Compound	Space group	Theory	Bulk modulus B0 [GPa]
Y2GaTe	Cmcm	DFT (r2SCAN)	66
Hg4CdTeSe4	R3m	r2SCAN+rVV10	51
La2PtO4	Cmce	DFT (r2SCAN)	142
Rb3In2Sb3	Cmcm	DFT (r2SCAN)	17
Ir3Ge2	Cmcm	DFT (r2SCAN)	249
Sc11Ga20VO48	F222	DFT (r2SCAN)	180
In2BiP	I-42d	r2SCAN+rVV10	51
Sc3Ir4Zn	P4/mmm	DFT (LDA)	208